DFT results

| compound | space group | case | theory | remark | result |
|---|---|---|---|---|---|
| Hf2Cu2SnSiAs2 | P-4m2 | - | PBEsol | - | compression modulus 131 GPa |
| Tl2HCl | P4/mmm | - | OFR2 | - | harmonic average of the effective mass of holes over crystal directions 0.331 m₀ |
| NbMo3Se7Te | P3m1 | +2% biaxial strain in the (0001) plane | rev-vdW-DF2 | - | V/N 22.0 Å3/atom |
| Zn3CdHgSeTe4 | Pm | +1.5% uniaxial strain along [010] | r²SCAN | - | maximum first-shell bond length around mercury 2.812 Å; average transverse strain -0.468 % |
| Ag3MnF7 | Cm | - | HSE06 | - | total magnetic moment per atom 0.27 μB per atom |
| NiCu5 | Cmmm | at 5 GPa | r²SCAN | - | maximum first-shell bond length around nickel 2.495 Å; relative volume variation -2.657 % |
| Ag2Se | Pn-3m | - | CHGNet 0.3.0 (machine-learned potential) | - | second-order elastic constant C11 41.79 GPa; second-order elastic constant C12 42.50 GPa; second-order elastic constant C44 -0.28 GPa |
| InGaAl5Sb7 | R3m | - | PBEsol | without LO-TO splitting | maximum zone-center phonon frequency (no LO-TO splitting) 324 cm^-1 |
| TaNb2VO10 | Cm | at 8 GPa | PBEsol | - | V/N 11.7 Å3/atom |
| Ti2TaOs | P4/mmm | - | r²SCAN | - | enthalpy of formation -0.39 eV atom⁻¹ |
| LuTaO4 | I4_1/amd | - | PBEsol | - | Im(ñ) at 193 nm 1.401 |
| CsKMnCl4Br2 | I-4m2 | - | HSE06 | - | V/N 30.9 Å3/atom |
| K2NaHfOF5 | I4mm | - | HSE06 | - | density 4.061 g/cm^3; average nearest-neighbor distance ⟨d_NN⟩ 2.212 Å; cell parameter a 6.042 Å; lattice constant c 8.751 Å; first-shell ⟨d⟩ at the Hf site 1.853 Å |
| Ga3N2As | I-4m2 | - | PBEsol | - | V/N 14.5 Å3/atom |
| CB4Cl6O | R3m | at 1.5 GPa | r2SCAN+D3(BJ) | - | minimum optical phonon frequency ω_min at the Γ point (imaginary modes negative) 40.09 cm^-1 |
| Ca2CoNi3 | C2/m | +1.2% uniaxial strain along [010] | HSE06 | - | total magnetic moment per atom 0.09 μB per atom |
| RhPdBi | P4/nmm | - | HISS | - | density of states within about 0.2 eV of the Fermi energy 0.145 states/eV per atom |
| C2N2S | Cmce | on the lattice of C2N2Se | r2SCAN+D4 | - | electron effective mass m* 1.48 m₀ |
| Cu8Ga | I4/mmm | - | PBEsol | - | compression modulus 161 GPa |
| AlB2-type TiB2 | - | +1.12% shear strain between [1-100] and [11-20] | WC | - | density of states within about 0.2 eV of the Fermi energy 0.135 states/eV per atom |
| Y2MnZrS6 | R3 | spins up-up-down | HSE06 | - | largest local spin magnetic moment μ_spin 4.444 μ_B; relative total energy (ferromagnetic start = 0) -4.168 meV per Mn atom |
| PtAg3Cu4 | Pmm2 | - | r²SCAN | - | V/N 14.2 Å3/atom |
| SbGaSeTe2 | R3m | - | vdW-DF-C09 | - | minimum optical phonon frequency ω_min at the Γ point (imaginary modes negative) 45.46 cm^-1 |
| Zr2CoNiSi2 | R-3m | - | PBEsol | - | V/N 16.4 Å3/atom |